Relaxed structures from a DFT study of a Si vacancy near the interface of Si3N4 on Si(111)

They can include metastable forms and reference structures, such as a clean host or a free molecule. Learned potentials proposed many of the starting structures, and made any amorphous part.

A periodic cell (H25N83Si171, charge +1, net moment 1 μB), relaxed in r2SCAN:
279
Lattice="11.5491 0 0 0 13.3358 0 -0.9832 0.6514 26.3475" pbc="T T T"
Si 1.605 3.398 0.491
Si 7.418 6.507 0.451
Si 11.13 6.685 0.471
Si 3.606 6.936 0.565
Si 11.223 0.321 0.739
Si 5.265 3.605 0.698
Si 1.783 10.188 0.671
Si 5.683 10.218 0.719
Si 3.488 0.197 0.777
Si 9.316 10.249 0.93
Si 9.336 3.391 1.008
Si 7.486 0.197 1.156
Si 1.635 5.699 1.183
Si 11.31 9.008 1.266
Si 7.469 8.864 1.39
Si 5.43 5.768 1.527
Si 3.682 9.115 1.474
Si 1.572 12.406 1.506
Si 3.475 2.395 1.579
Si 7.248 2.49 1.617
Si 9.309 5.669 1.605
Si 5.461 12.418 1.556
Si 11.32 2.423 1.727
Si 9.429 12.433 1.81
Si 1.661 5.716 3.676
Si 11.313 9.041 3.726
Si 7.436 9.009 3.795
Si 3.627 9.1 3.845
Si 3.543 2.415 3.927
Si 5.497 5.772 3.899
Si 1.622 12.427 3.885
Si 5.474 12.44 3.902
Si 7.367 2.447 3.962
Si 11.297 2.409 4.041
Si 9.334 5.733 3.955
Si 9.414 12.418 4.092
Si 1.684 7.934 4.538
Si 9.384 7.978 4.623
Si 7.409 11.277 4.612
Si 5.465 1.314 4.735
Si 3.553 4.645 4.652
Si 11.309 4.655 4.675
Si 5.512 7.984 4.686
Si 11.319 11.239 4.7
Si 3.562 11.328 4.669
Si 1.661 1.288 4.775
Si 9.316 1.335 4.758
Si 7.39 4.647 4.753
Si 1.686 7.944 6.928
Si 3.574 4.632 7.048
Si 5.5 7.998 7.04
Si 9.359 7.978 6.985
Si -0.25 11.306 7.042
Si 7.397 11.316 6.988
Si 3.578 11.372 7.039
Si 1.666 1.321 7.129
Si 5.488 1.324 7.093
Si 9.32 1.322 7.108
Si -0.259 4.644 7.051
Si 7.402 4.641 7.113
Si 1.681 10.179 7.715
Si 9.332 10.209 7.727
Si 3.591 6.846 7.812
Si -0.252 6.873 7.753
Si 7.42 6.882 7.804
Si 5.481 10.231 7.819
Si -0.282 0.219 7.857
Si 1.653 3.549 7.909
Si 5.481 3.521 7.941
Si 9.345 3.536 7.883
Si 7.39 13.527 7.884
Si 3.589 0.252 7.95
Si 1.687 10.211 10.029
Si -0.254 6.885 10.094
Si 7.41 6.883 10.148
Si 9.323 10.221 10.052
Si -0.279 0.259 10.231
Si 3.62 6.822 10.18
Si 5.473 10.249 10.179
Si 3.606 0.351 10.347
Si 9.326 3.524 10.259
Si 1.651 3.592 10.306
Si 7.385 13.529 10.279
Si 5.496 3.519 10.363
Si -0.268 9.134 10.718
Si 3.55 9.062 10.844
Si 1.686 12.436 10.829
Si 9.352 5.79 10.878
Si 7.417 9.111 10.87
Si 9.351 12.405 10.904
Si 1.651 5.835 11.017
Si -0.287 2.495 11.128
Si 5.557 5.752 11.096
Si 5.443 12.432 11.13
Si 7.442 2.385 11.194
Si 3.518 2.597 11.365
Si -0.315 9.074 12.999
Si 1.626 12.338 13.135
Si 9.358 5.836 13.195
Si 3.467 9.063 13.156
Si 7.331 9.059 13.188
Si 9.349 12.326 13.225
Si 1.766 5.892 13.377
Si 5.573 5.547 13.504
Si 5.362 12.435 13.54
Si -0.267 2.691 13.562
Si 7.611 2.311 13.658
Si 4.22 3.481 13.873
Si 9.337 8.072 13.904
Si -0.252 11.215 13.919
Si 1.432 1.175 14
Si 5.363 7.992 14.032
Si 7.378 11.267 14.047
Si 1.516 8.103 14.092
Si -0.223 5.139 14.233
Si 3.405 11.146 14.185
Si 9.646 1.031 14.33
Si 7.693 4.643 14.342
Si 5.432 1.35 14.379
N 3.483 3.577 15.46
H 7.574 11.07 15.514
N 2.118 1.09 15.559
N 9.682 8.254 15.61
N 5.377 8.681 15.621
N 0.163 11.223 15.63
H 7.209 2.033 15.798
N -0.539 5.901 15.849
N 1.041 8.45 15.811
N 3.013 10.485 15.827
H 2.172 13.462 15.883
N 9.916 13.585 15.891
N 8.102 4.817 16.043
H 9.345 9.126 16.009
N 4.856 1.131 16.092
H 6.16 8.379 16.198
Si 3.371 2.036 16.273
Si -0.424 7.647 16.338
Si 1.342 10.118 16.342
Si 4.315 9.582 16.634
H -0.286 3.209 16.726
Si 9.726 5.013 16.661
Si -0.525 12.401 16.698
N 7.224 2.196 16.804
N 10.269 3.38 16.827
Si 3.946 4.265 17.086
Si 7.092 3.9 17.211
Si 8.813 13.342 17.221
N 5.556 4.486 17.296
N 7.099 12.979 17.285
Si 6.008 1.107 17.4
H 3.235 7.639 17.472
H 1.961 5.462 17.552
H 8.211 7.834 17.551
H 3.56 12.383 17.604
N 5.25 10.558 17.683
N 9.722 11.895 17.686
N 0.737 13.025 17.725
N 3.193 2.765 17.799
N 3.654 8.513 17.78
H 0.685 0.675 17.948
N 2.912 5.43 17.907
N 0.998 10.406 18.037
N 10.849 8.157 18.06
Si 6.648 11.483 18.052
N 9.603 5.792 18.189
Si 9.622 2.712 18.27
N 9.399 1.038 18.448
Si 9.294 7.415 18.431
N 7.885 10.343 18.54
N 3.257 12.137 18.54
N 8.136 3.61 18.62
Si 1.59 11.925 18.738
N 5.137 1.413 19
H 10.068 5.335 18.965
H 0.132 3.549 19.141
Si 0.103 9.332 19.058
Si 4.49 11.134 19.202
Si 9.275 11.204 19.157
Si 4.45 8.358 19.281
Si 3.736 2.517 19.392
N -0.622 2.927 19.405
N 6.144 8.105 19.354
H 7.341 1.043 19.544
N 5.918 12.055 19.491
Si 3.065 5.532 19.637
Si 7.364 9.239 19.689
H 1.65 1.599 19.925
Si 8.707 0.656 19.955
N 8.486 7.756 20.013
N 10.366 10.143 20.025
N 3.703 7.072 20.066
N 4.053 4.127 20.18
Si 7.769 4.175 20.16
N 6.568 5.403 20.236
Si 5.59 13.573 20.177
N 4.151 9.781 20.267
N 8.616 12.318 20.326
N 1.205 8.974 20.357
N 2.435 1.951 20.467
N 1.522 6.07 20.477
Si 6.823 6.995 20.46
N 1.528 11.94 20.465
Si 2.22 7.641 20.8
H 9.081 7.855 20.844
N 9.259 4.52 20.928
Si 10.365 3.161 20.985
N 9.167 1.82 21.154
N 6.756 3.234 21.218
Si 5.474 4.395 21.183
N 7.217 9.921 21.224
N 4.384 12.927 21.27
Si 1.38 10.458 21.387
N 6.57 0.655 21.572
Si 2.785 12.478 21.641
Si 7.759 11.534 21.727
N 0.318 3.898 21.765
Si 10.228 10.088 21.802
Si 0.66 5.555 21.864
Si 7.604 1.966 21.972
Si 3.789 9.61 22.038
N 6.524 7.339 22.131
Si 2.075 1.938 22.193
N 2.767 8.202 22.349
N 2.762 10.896 22.353
Si 9.42 5.033 22.519
N -0.839 6.197 22.506
N 0.167 10.415 22.531
Si 6.618 8.957 22.556
N 9.137 11.156 22.616
Si 5.501 13.128 22.579
N 5.161 4.979 22.835
N 9.616 8.684 22.764
N 2.427 13.658 22.769
H 2.617 5.475 23.038
N 6.546 11.882 23.014
N 5.095 9.531 23.074
N 0.605 1.919 23.187
N 3.333 2.682 23.225
N 1.695 5.863 23.241
N 8.043 5.497 23.316
N 9.951 3.623 23.412
Si 6.441 6.096 23.377
Si 0.101 3.526 23.48
Si 10.494 7.46 23.648
N 7.811 1.912 23.668
Si 1.988 7.519 23.757
Si 8.919 9.908 23.806
Si 3.299 1.069 24.026
Si 4.378 3.849 23.986
N 4.967 13.906 24.014
N 0.443 8.187 24.127
N 7.3 9.52 24.091
Si 5.955 10.643 24.079
Si 0.213 9.927 24.192
Si 6.355 1.538 24.561
Si 9.122 2.676 24.592
Si 0.589 1.714 24.898
N 5.597 2.997 24.86
N 10.191 10.151 24.917
Si 8.343 5.7 24.999
H 3.926 7.901 24.966
H 2.061 11.151 24.995
N 6.715 6.444 25.146
N 9.678 6.868 25.128
N 0.635 3.494 25.159
H 6.276 3.676 25.203
N 2.961 7.652 25.166
H 4.953 12.255 25.215
H 3.288 5.52 25.315
N 1.149 10.819 25.283
H 10.153 11.083 25.312
N 2.166 1 25.385
N 10.351 1.475 25.358
N 3.852 4.681 25.38
N 5.06 11.251 25.378
N 8.53 4.039 25.604
H 7.668 13.345 25.61
H 8.149 11.291 25.839
N 7.068 0.783 25.87

A periodic cell (H25N83Si171, charge +1, net moment 1 μB), relaxed in r2SCAN:
279
Lattice="11.5491 0 0 0 13.3358 0 -0.9832 0.6514 26.3475" pbc="T T T"
Si 1.595 3.385 0.501
Si 7.408 6.5 0.46
Si 11.121 6.679 0.485
Si 3.597 6.927 0.577
Si 11.21 0.309 0.734
Si 5.255 3.596 0.7
Si 1.775 10.181 0.669
Si 5.675 10.21 0.718
Si 3.479 0.184 0.765
Si 9.303 10.233 0.928
Si 9.325 3.383 1.007
Si 7.472 0.185 1.151
Si 1.624 5.684 1.191
Si 11.299 8.997 1.264
Si 7.455 8.85 1.391
Si 5.419 5.754 1.535
Si 3.671 9.103 1.473
Si 1.559 12.396 1.497
Si 3.466 2.379 1.576
Si 7.235 2.478 1.613
Si 9.294 5.656 1.617
Si 5.447 12.407 1.557
Si 11.304 2.407 1.727
Si 9.413 12.418 1.802
Si 1.635 5.68 3.68
Si 11.29 9.007 3.722
Si 7.414 8.978 3.796
Si 3.605 9.064 3.838
Si 3.522 2.384 3.924
Si 5.468 5.739 3.903
Si 1.6 12.396 3.873
Si 5.451 12.414 3.903
Si 7.342 2.418 3.957
Si 11.27 2.377 4.038
Si 9.298 5.695 3.969
Si 9.39 12.388 4.083
Si 1.66 7.897 4.532
Si 9.359 7.942 4.626
Si 7.385 11.246 4.607
Si 3.538 11.288 4.648
Si 5.443 1.289 4.739
Si 3.526 4.608 4.659
Si 11.278 4.62 4.679
Si 5.489 7.95 4.683
Si 11.296 11.205 4.684
Si 1.635 1.254 4.761
Si 9.288 1.302 4.754
Si 7.346 4.608 4.771
Si 1.655 7.893 6.92
Si 9.329 7.93 6.987
Si 5.473 7.951 7.036
Si 3.55 11.306 7.006
Si 7.37 11.275 6.982
Si 11.272 11.262 7.023
Si 1.633 1.268 7.109
Si 5.456 1.289 7.099
Si 9.284 1.277 7.101
Si 3.534 4.579 7.058
Si 7.33 4.583 7.139
Si 11.244 4.592 7.054
Si 1.65 10.126 7.693
Si 9.308 10.166 7.714
Si -0.281 6.822 7.753
Si 3.563 6.799 7.804
Si 7.386 6.83 7.805
Si 5.455 10.183 7.805
Si 11.235 13.506 7.84
Si 1.61 3.491 7.901
Si 9.286 3.492 7.873
Si 3.56 13.512 7.893
Si 7.356 13.484 7.883
Si 5.404 3.463 8.022
Si 1.644 10.13 10.002
Si 9.303 10.17 10.036
Si -0.29 6.811 10.096
Si 7.367 6.817 10.15
Si 9.229 3.473 10.238
Si 3.584 6.774 10.173
Si 5.45 10.19 10.165
Si -0.311 13.541 10.207
Si 1.576 3.481 10.292
Si 3.557 13.533 10.259
Si 7.351 13.475 10.278
Si 5.351 3.41 10.5
Si -0.3 9.063 10.707
Si 3.519 9.013 10.831
Si 7.398 9.059 10.843
Si 1.638 12.335 10.806
Si 9.308 5.729 10.874
Si 9.326 12.356 10.89
Si 1.626 5.745 10.972
Si -0.395 2.451 11.096
Si 5.498 5.701 11.115
Si 5.42 12.362 11.122
Si 7.364 2.329 11.212
Si 3.314 2.3 11.413
Si -0.278 9.088 12.991
Si 3.469 9.06 13.142
Si 1.68 12.434 13.111
Si 9.36 5.815 13.192
Si 7.417 9.091 13.156
Si 9.383 12.348 13.21
Si 1.726 5.826 13.345
Si -0.241 2.605 13.504
Si 5.664 5.763 13.538
Si 5.402 12.299 13.542
Si 1.834 1.456 13.59
Si 7.545 2.3 13.66
Si 9.379 8.057 13.89
Si -0.187 11.269 13.888
Si 5.438 8.145 14.006
Si 7.463 11.252 14.043
Si 3.663 4.725 14.133
Si 1.54 8.09 14.085
Si -0.254 5.046 14.222
Si 3.39 11.14 14.171
Si 9.64 1.06 14.315
Si 5.494 1.149 14.378
Si 7.674 4.654 14.367
N 2.253 1.397 15.293
H 7.63 11.043 15.513
H 2.179 0.44 15.631
N 3.568 3.866 15.574
N 9.695 8.235 15.602
N 5.413 8.752 15.618
N 0.162 11.216 15.612
H 7.192 2.123 15.812
N -0.525 5.882 15.831
N 1.056 8.439 15.8
N 3.014 10.482 15.815
N 9.917 13.596 15.873
H 9.375 9.12 15.987
N 4.882 1.208 16.064
N 8.116 4.828 16.056
Si 3.453 2.219 16.18
H 6.211 8.474 16.185
Si -0.409 7.631 16.328
Si 1.344 10.122 16.327
Si 4.322 9.608 16.637
H -0.278 3.196 16.697
Si 9.745 5.017 16.664
Si -0.511 12.416 16.667
N 7.22 2.253 16.822
N 10.288 3.388 16.845
Si 4.027 4.366 17.234
Si 8.831 13.357 17.212
Si 7.127 3.942 17.266
N 7.106 13.009 17.271
Si 6.021 1.148 17.398
N 5.627 4.588 17.451
H 3.228 7.664 17.489
H 8.221 7.849 17.547
H 1.981 5.424 17.624
H 3.573 12.434 17.605
N 5.255 10.586 17.683
N 9.747 11.915 17.682
N 0.78 13.053 17.653
N 3.265 2.817 17.778
N 3.677 8.527 17.783
H 0.711 0.698 17.895
N 2.925 5.488 17.991
N 10.866 8.166 18.05
N 1.006 10.422 18.022
Si 6.656 11.509 18.044
N 9.622 5.808 18.185
Si 9.656 2.723 18.291
N 9.412 1.05 18.445
Si 9.307 7.431 18.425
N 7.893 10.364 18.532
N 3.269 12.165 18.534
N 8.181 3.627 18.649
Si 1.601 11.949 18.706
N 5.151 1.434 18.997
H 10.096 5.358 18.961
Si 0.112 9.348 19.047
Si 9.287 11.22 19.148
H 0.177 3.523 19.17
Si 4.499 11.161 19.201
Si 4.458 8.379 19.293
Si 3.751 2.535 19.387
N -0.595 2.926 19.433
N 6.152 8.12 19.359
H 7.355 1.061 19.544
N 5.932 12.077 19.486
Si 3.072 5.565 19.712
Si 7.372 9.257 19.681
H 1.697 1.527 19.92
Si 8.72 0.67 19.953
N 8.497 7.775 20.008
N 10.372 10.153 20.018
N 3.714 7.109 20.11
N 4.061 4.142 20.212
Si 7.794 4.189 20.183
Si 5.602 13.593 20.17
N 6.595 5.417 20.267
N 4.158 9.809 20.267
N 8.626 12.332 20.32
N 2.44 1.981 20.447
N 1.213 9.001 20.351
N 1.523 11.967 20.439
N 1.531 6.1 20.521
Si 6.835 7.014 20.467
Si 2.221 7.678 20.823
H 9.093 7.876 20.838
N 9.285 4.534 20.945
Si 10.383 3.168 21.009
N 9.178 1.827 21.161
N 6.773 3.244 21.229
Si 5.494 4.406 21.199
N 7.218 9.938 21.217
N 4.389 12.943 21.255
Si 1.376 10.49 21.374
N 6.577 0.664 21.569
Si 2.785 12.507 21.616
Si 7.762 11.55 21.72
N 0.348 3.911 21.791
Si 10.23 10.098 21.797
Si 0.673 5.574 21.904
Si 7.614 1.97 21.976
Si 3.786 9.644 22.038
N 6.53 7.358 22.137
Si 2.064 1.974 22.18
N 2.758 10.933 22.337
N 2.755 8.245 22.37
Si 9.427 5.046 22.535
N -0.831 6.205 22.535
N 0.169 10.431 22.525
Si 6.616 8.978 22.551
N 9.139 11.168 22.609
Si 5.5 13.139 22.57
N 2.423 13.688 22.738
N 5.168 4.993 22.845
N 9.62 8.696 22.767
N 6.548 11.898 23.012
H 2.628 5.502 23.078
N 5.094 9.556 23.07
N 0.594 1.919 23.185
N 3.322 2.704 23.223
N 8.046 5.511 23.323
N 1.705 5.888 23.276
N 9.952 3.624 23.414
Si 6.445 6.113 23.382
Si 0.101 3.525 23.497
N 7.81 1.912 23.672
Si 10.492 7.475 23.666
Si 1.989 7.547 23.776
Si 8.918 9.924 23.802
Si 3.29 1.083 24.008
Si 4.376 3.861 23.987
N 4.956 13.918 23.999
N 0.438 8.207 24.141
N 7.3 9.536 24.087
Si 5.957 10.661 24.079
Si 0.21 9.947 24.188
Si 6.347 1.54 24.558
Si 9.119 2.676 24.592
Si 0.581 1.701 24.893
N 5.594 3.002 24.856
N 10.188 10.173 24.914
Si 8.34 5.705 25.007
H 3.925 7.929 24.99
H 2.057 11.173 25
N 9.673 6.875 25.14
N 0.631 3.483 25.169
H 6.275 3.679 25.2
N 6.713 6.448 25.153
N 2.963 7.667 25.183
H 4.942 12.261 25.222
H 3.279 5.52 25.323
N 1.146 10.833 25.282
H 10.149 11.106 25.31
N 2.161 0.989 25.371
N 10.343 1.468 25.354
N 3.846 4.683 25.385
N 5.059 11.258 25.381
N 8.527 4.04 25.604
H 7.648 13.334 25.602
H 8.132 11.274 25.838
N 7.048 0.771 25.864

A periodic cell (H25N83Si171, charge +1, net moment 1 μB), relaxed in r2SCAN:
279
Lattice="11.5491 0 0 0 13.3358 0 -0.9832 0.6514 26.3475" pbc="T T T"
Si 7.407 6.512 0.439
Si 1.601 3.393 0.497
Si 11.122 6.693 0.474
Si 3.602 6.951 0.589
Si 3.485 0.194 0.744
Si 11.206 0.317 0.734
Si 5.264 3.617 0.675
Si 1.774 10.197 0.668
Si 5.675 10.219 0.72
Si 9.307 10.252 0.925
Si 9.342 3.387 0.98
Si 7.47 0.199 1.146
Si 1.629 5.703 1.179
Si 11.305 9.016 1.271
Si 7.463 8.867 1.387
Si 5.428 5.772 1.524
Si 3.672 9.13 1.485
Si 1.567 12.415 1.495
Si 3.483 2.392 1.554
Si 7.25 2.497 1.598
Si 9.303 5.668 1.582
Si 5.45 12.418 1.552
Si 11.317 2.42 1.72
Si 9.413 12.436 1.805
Si 1.665 5.727 3.669
Si 11.322 9.052 3.722
Si 7.444 9.014 3.793
Si 3.553 2.419 3.906
Si 7.375 2.454 3.946
Si 9.343 5.74 3.929
Si 5.506 5.78 3.89
Si 3.63 9.115 3.852
Si 1.629 12.436 3.875
Si 5.475 12.444 3.898
Si 11.302 2.414 4.033
Si 9.417 12.425 4.087
Si 1.689 7.946 4.541
Si 3.559 4.651 4.629
Si 9.397 7.983 4.612
Si 7.414 11.281 4.609
Si 5.473 1.319 4.721
Si 7.408 4.66 4.724
Si 11.313 4.664 4.659
Si 5.517 7.993 4.679
Si 11.327 11.249 4.695
Si 3.564 11.34 4.677
Si 1.669 1.294 4.759
Si 9.322 1.341 4.753
Si 1.7 7.964 6.934
Si 3.585 4.642 7.019
Si -0.251 4.653 7.032
Si 5.513 8.009 7.031
Si 9.389 7.988 6.974
Si -0.235 11.319 7.039
Si 7.411 11.32 6.987
Si 3.588 11.389 7.047
Si 1.677 1.324 7.112
Si 5.501 1.334 7.078
Si 9.333 1.327 7.104
Si 7.436 4.664 7.072
Si 1.692 10.2 7.737
Si 9.352 10.215 7.724
Si -0.227 6.876 7.758
Si 3.605 6.853 7.797
Si 7.446 6.902 7.775
Si 5.492 10.241 7.817
Si -0.267 0.226 7.86
Si 7.401 0.197 7.875
Si 9.357 3.545 7.871
Si 1.66 3.554 7.87
Si 5.52 3.551 7.867
Si 3.6 0.272 7.954
Si -0.217 6.887 10.105
Si 7.456 6.922 10.113
Si 1.703 10.249 10.06
Si 9.353 10.231 10.053
Si -0.258 0.265 10.237
Si 9.348 3.527 10.249
Si 3.642 6.826 10.164
Si 5.485 10.259 10.179
Si 1.653 3.592 10.253
Si 5.56 3.579 10.251
Si 7.393 13.53 10.271
Si 3.618 0.383 10.353
Si -0.242 9.136 10.732
Si 3.562 9.064 10.835
Si 9.373 5.798 10.855
Si 7.441 9.137 10.866
Si 9.366 12.412 10.896
Si 1.707 12.474 10.906
Si 1.684 5.812 11.011
Si 5.617 5.796 11.039
Si -0.274 2.494 11.131
Si 5.443 12.445 11.124
Si 7.439 2.394 11.156
Si 3.603 2.697 11.223
Si -0.246 8.976 13.015
Si 3.481 9.022 13.147
Si 9.373 5.815 13.172
Si 7.354 9.077 13.19
Si 9.36 12.271 13.215
Si 1.627 12.399 13.232
Si 3.789 3.937 13.437
Si 1.873 5.601 13.394
Si 5.599 5.598 13.451
Si 5.299 12.437 13.532
Si 7.488 2.288 13.632
Si -0.329 2.572 13.57
Si 9.353 8.044 13.889
Si -0.211 11.154 13.897
Si 5.398 7.991 13.995
Si 7.354 11.289 14.03
Si 1.54 1.262 14.085
Si 1.594 7.935 14.091
Si -0.231 5.019 14.182
Si 3.376 11.105 14.177
Si 9.555 0.992 14.296
Si 7.691 4.609 14.295
Si 5.32 1.348 14.481
N 4.116 2.694 14.651
H 7.545 11.09 15.5
N 9.704 8.197 15.605
N 5.353 8.579 15.63
N 0.165 11.15 15.632
N 1.981 1.419 15.764
H 7.197 2.041 15.815
N -0.493 5.84 15.814
N 1.079 8.368 15.805
N 3.019 10.421 15.82
N 9.892 13.54 15.87
N 8.182 4.734 15.995
H 9.393 9.082 15.997
N 4.843 0.879 16.173
Si 3.518 2.014 16.153
H 6.076 8.186 16.231
Si -0.398 7.583 16.312
Si 1.358 10.05 16.324
H 1.504 0.844 16.469
Si 9.79 4.964 16.635
Si 4.319 9.529 16.619
H -0.243 3.1 16.657
Si -0.537 12.341 16.653
N 7.104 2.22 16.814
N 10.36 3.355 16.909
Si 7.207 3.9 17.215
Si 8.841 13.297 17.222
N 7.136 12.956 17.31
Si 6.011 1.028 17.41
N 5.764 4.712 17.376
H 2.11 5.362 17.497
H 3.21 7.632 17.51
H 8.19 7.82 17.53
H 3.536 12.403 17.56
N 3.437 2.896 17.661
N 5.248 10.529 17.663
N 9.732 11.856 17.685
N 0.677 13.031 17.728
Si 4.257 4.413 17.798
N 3.658 8.493 17.805
N 2.954 5.516 18.034
N 1.019 10.358 18.026
Si 6.645 11.453 18.035
N 9.608 5.775 18.149
N 10.857 8.126 18.05
H 0.249 0.461 18.248
Si 9.713 2.676 18.326
Si 9.29 7.401 18.389
N 9.425 1.006 18.45
N 7.879 10.319 18.532
N 3.238 12.131 18.493
N 8.219 3.574 18.627
Si 1.575 11.897 18.699
H 10.14 5.366 18.91
N 5.112 1.374 19.006
Si 0.095 9.312 19.043
Si 4.467 11.125 19.156
Si 9.266 11.177 19.15
Si 3.728 2.439 19.324
H 0.161 3.497 19.27
Si 4.437 8.365 19.31
N 6.128 8.091 19.369
H 7.34 1.044 19.521
N -0.569 2.84 19.516
N 5.897 12.037 19.463
Si 2.98 5.614 19.745
Si 7.353 9.226 19.681
Si 8.696 0.634 19.946
H 1.59 1.678 19.856
N 4.116 4.16 20.003
N 8.486 7.745 19.989
N 10.355 10.122 20.02
Si 7.825 4.156 20.15
N 6.625 5.392 20.233
N 3.684 7.109 20.152
Si 5.573 13.536 20.174
N 4.131 9.801 20.266
N 8.598 12.298 20.313
N 2.398 2.005 20.386
N 1.182 8.988 20.37
N 1.503 11.945 20.429
Si 6.841 6.992 20.458
N 1.491 6.109 20.557
H 9.091 7.85 20.812
N 9.301 4.505 20.932
Si 2.195 7.696 20.862
Si 10.365 3.11 21.087
Si 5.526 4.388 21.148
N 9.15 1.779 21.165
N 6.775 3.212 21.182
N 7.2 9.911 21.215
N 4.367 12.912 21.255
Si 1.353 10.482 21.381
N 6.553 0.632 21.554
Si 2.756 12.499 21.599
Si 7.744 11.522 21.718
N 0.4 3.891 21.818
Si 10.214 10.077 21.796
Si 7.589 1.934 21.961
Si 0.67 5.563 21.953
Si 3.77 9.655 22.04
N 6.518 7.334 22.124
Si 2.013 2.001 22.151
N 2.735 10.937 22.343
N 2.737 8.263 22.392
Si 9.412 5.031 22.52
Si 6.597 8.955 22.548
N 0.146 10.429 22.529
N -0.839 6.177 22.555
N 9.12 11.145 22.605
Si 5.479 13.114 22.567
N 2.4 13.714 22.685
N 5.152 4.967 22.783
N 9.607 8.675 22.761
N 6.532 11.88 23.009
H 2.631 5.521 23.117
N 5.079 9.542 23.068
N 0.557 1.89 23.181
N 3.292 2.716 23.184
N 9.937 3.566 23.342
N 8.034 5.487 23.308
N 1.708 5.908 23.304
Si 6.433 6.091 23.364
Si 0.092 3.502 23.508
N 7.78 1.897 23.654
Si 10.48 7.466 23.67
Si 1.98 7.567 23.801
Si 8.903 9.902 23.799
Si 3.262 1.088 23.97
Si 4.356 3.86 23.956
N 4.927 13.915 23.976
N 0.421 8.208 24.145
N 7.284 9.512 24.083
Si 5.946 10.643 24.08
Si 0.191 9.949 24.193
Si 6.32 1.529 24.545
Si 9.102 2.648 24.567
N 5.566 2.994 24.824
Si 0.557 1.677 24.89
N 10.168 10.161 24.91
Si 8.33 5.698 24.997
H 3.91 8.01 24.994
H 2.04 11.178 24.987
N 6.699 6.433 25.129
N 9.658 6.873 25.131
N 0.612 3.469 25.164
H 6.237 3.67 25.188
N 2.963 7.702 25.193
H 4.929 12.252 25.211
N 2.151 0.984 25.344
N 10.321 1.453 25.341
H 3.317 5.563 25.295
N 1.131 10.841 25.277
H 10.118 11.089 25.314
N 3.858 4.708 25.35
N 5.047 11.251 25.374
N 8.545 4.028 25.57
H 7.637 13.338 25.593
H 8.136 11.293 25.832
N 7.026 0.769 25.851
